Calculations on Rh₅Ti₃B₂ (P4/mbm) with r2SCAN yield a bulk modulus B_0 of 239 GPa. Calculations on SrPbLa2Ga2O8 (P21) with r2SCAN yield a bulk modulus B_0 of 94 GPa.